Calculated properties

ZnInNO in Pmc21, No. 26, (010) face, slab thickness = 17.4 Å by HISS+SOC -> ionization potential 6.47 eV
CdSn2S3 in Imm2, No. 44, 2D form, layer count 1 by N12-SX (remark: doubtful: this k-mesh is coarse for a metal) -> ionization potential 4.68 eV
Ni4ZnO8 in R-3m, No. 166, neutral Zn_Ni defect (site 2 of 2), 26-atom supercell by HSE06 (remark: not the ground state) -> net spin moment of the cell 3.877 μB, largest spin moment on one atom 1.710 μB
TaMo6 in R-3m, No. 166, (0001) face, slab thickness = 12.7 Å by vdW-DF2 (remark: doubtful: it includes the strain energy of another functional's geometry) -> surface energy 2.68 J/m2
Cs2In2As2S, (110)-oriented film, ≈12-Å-thick layer with the outermost Cs substituted by Rb, indices in the ordered crystal's lattice basis by HSE06 -> ionization potential 3.93 eV
Li2SiO3 in Cmc21, No. 36, B_Si defect, substituted fraction x = 1/6 by WC -> net spin moment of the cell 1 μB, largest spin moment on one atom 0.273 μB
HfMoAs in P-62m, (10-10) surface, 12.2 Å film by WC -> work function 3.74 eV
Ba6Au2Al in Fmmm, No. 69 by r2SCAN+SOC -> density of states within about 0.2 eV of the Fermi level 0.926 states/eV per atom
CaYS2 in R-3m, Pb substituting for Ca, 1 in 7 by PBEsol -> density of states within about 0.4 eV of the Fermi level 0.349 states/eV per atom
K2PdS2 in Cmc21, (010) surface, 11.5 Å film by r2SCAN+SOC -> calculated band gap 0.45 eV
stishovite (SiO2) in P42/mnm, C substituting for Si, 1 in 16 by r2SCAN+rVV10 -> substitution energy 9.24 eV
rock salt SrO in Fm-3m, No. 225, W_Sr defect, substituted fraction x = 1/16 by revTPSS (remark: doubtful: it includes the strain energy of another functional's geometry) -> substitution energy 7.01 eV
KLi2F3 in I4/mmm, No. 139, (100) face, slab thickness = 3.8 Å by r2SCAN -> ionization potential 7.53 eV
La2Pd6B in R-3m, No. 166, (0001) face, slab thickness = 20.5 Å by r2SCAN+SOC -> work function 3.79 eV
Ti5S4 in I4/m, No. 87, (110) face, slab thickness = 19.7 Å by PBEsol -> work function 3.58 eV
Hf3ZnGa3 in C2/m, (001) surface, 12.3 Å film by r2SCAN+SOC -> work function 4.24 eV